1. interfacial diffusion of Zn at the Cu(111)/α-quartz SiO₂(0001) coincidence interface with O termination, lattices matched 4:1 by surface cells, in-plane rotation 0°, SiO₂ lattice strained to fit by 2.8% and 2.8%: GGA-PBEsol (remark: the same calculation in r2SCAN missed its lab check; an idealized interface) energy of the substitutional Zn above the most stable state of Zn there 0.07 eV, energy of the pair of substitutional Zn and a vacancy on Cu sites above the most stable state of Zn there 0.00 eV, energy of the Zn interstitial or interstitialcy above the most stable state of Zn there 0.54 eV